PBEsol predicts that Nb4SnSe8 (#216) has a volume of 22.5 Å³/atom.
r2SCAN predicts that the (100) surface of InGaSSe (Pmn21) (9.7 Å film) has a calculated band gap of 1.70 eV.
r2SCAN gives SrMg5P4 (P-3m1) a hole mass (harmonic mean over directions) of 0.364 m_e.
HSE06 gives a Mn substitutional on Co (6-fold site) in inverse spinel nickel cobalt oxide (#74) (1 out of 8) (remark: doubtful: the run may have ended in a false, metastable or unconverged electronic or spin state) a substitution energy of -1.26 eV.